Calculated properties

1. gas-phase dissociation SnEt2Cl2 → SnEt2Cl + Cl: PBE0-D3(BJ)//ωB97X-D3(BJ) (remark: not checked against measurements) BDE at 0 K 4.02 eV
2. reaction Si(NH2)3(g) → Si(NH2)2(g) + NH2(g): ωB97M-V//ωB97X-D3(BJ) (remark: not checked against measurements) BDE at 0 K 2.27 eV
3. the gas-phase dissociation Al(allyl)Me2 → Al(allyl)Me + CH3: PBE0-D3(BJ)//ωB97X-D3(BJ) (remark: not checked against measurements) BDE at 0 K 3.21 eV
4. the gas-phase dissociation SnHEt3 → SnEt3 + H: B2GP-PLYP-D3(BJ)//ωB97X-D3(BJ) (remark: not checked against measurements) BDE at 0 K 3.13 eV
5. vapor-phase elimination of atomic F from C2HF5 to give CHF2CF2, parent molecule: pentafluoroethane: CCSD(T)//ωB97X-D3(BJ) (remark: not checked against measurements) BDE at 0 K 5.40 eV
6. gas-phase dissociation Ga(CH2SiMe3)Cl2 → GaCl2 + CH2SiMe3: ωB97M-V//ωB97X-D3(BJ) (remark: not checked against measurements) BDE at 0 K 3.30 eV
7. gas-phase dissociation MoO(OMe)2 → MoO(OMe) + OCH3: ωB97M-V//ωB97X-D3(BJ) (remark: not checked against measurements; a ground state's spin is unsure) BDE at 0 K 3.88 eV
8. gas-phase atomization of CaH to Ca + H: CCSD(T)//ωB97X-D3(BJ) (remark: not checked against measurements) BDE at 0 K 1.64 eV